Computed values

compound, system, method, remark, "ICOHP(F-Ti), mean for added F bonded to 1 Ti [eV]", "mean ICOBI per F–Ti bond, added F with 1 Ti neighbours"
"HF-treated TiO2 anatase (001) (bare before treatment, 3.1 HF/nm² adsorbed)", 1.28 nm² supercell, r²SCAN+rVV10, "a rebuilt layer, which a real surface needn't reach; from a provisional projection; the starting surface has a lower form", -5.41, 0.76